1. the reaction Ru(chd)* → Ru* + chd* on Ru(0001) precovered with 1.9 C6H6 per nm², 1.59 nm² cell, chd: 1,3-cyclohexadiene: r²SCAN+rVV10//rev-vdW-DF2 (remark: the same calculation in rev-vdW-DF2 missed its lab check on clean surfaces' barriers; the saddle is mainly another motion than the bond's breaking) activation barrier from the adsorbed reactant 2.38 eV, reverse activation barrier from the separately adsorbed products 2.01 eV
2. H-transfer step from adsorbed CH$_{3}$C(CH)O to the Mo(110) surface, CH$_{3}$C(CH)O* → CH$_{3}$C(C)O* + H*: RPBE//rev-vdW-DF2 activation barrier from the adsorbed reactant 0.69 eV